According to r2SCAN, Y_i in amorphous Ta2O5 (q = +3, ensemble mean over amorphous models, lowest-energy site in each) (remark: this method missed its lab check; a learned potential made the glass) has a distance between Y and the closest atom of 2.20 Å.